Simulation summary

crystal & case & theory & remark & ⁶⁷Zn quadrupole coupling constant (C_Q) [MHz] & EFG asymmetry parameter η \\
\hline
amorphous-phase InGaZnO4 & Zn atom (bonded to 5 O; 3.81 Å from the defect) at interstitial H (charge +1; as a hydroxyl; nearest metals Zn at 2.3 Å, Zn at 2.5 Å, In at 2.5 Å, In at 2.6 Å and In at 2.8 Å) & r²SCAN & such values missed their lab check; a learned potential made the glass & -22.4 & 0.34 \\